Ga-substituted m-phase ZrO₂ (P21/c) with a Ga cation fraction of 6.25% and a compensating O-vacancy fraction of 1.56%, εxx = εyy = -2% referred to the polar phase's (001) plane, this phase's own lowest-energy orientation, one SQS realization, Zr₃₀Ga₂O₆₃ by r2SCAN+rVV10 => σ∥ (mean in-plane stress, tensile positive) -8.1 GPa